{"formula": "tetragonal Ti3Ni2Zn", "sg": "P4/mmm", "xc": "r²SCAN", "remark": "metallic, and in good metals electrons carry most of the heat", "B/G": 2.83, "P-wave velocity VP [km s⁻¹]": 5.74, "shear-wave speed cs [km s⁻¹]": 2.82, "average speed of sound [km s⁻¹]": 3.16, "TD [K]": 389, "κph,min [W m-1 K-1]": 1.1}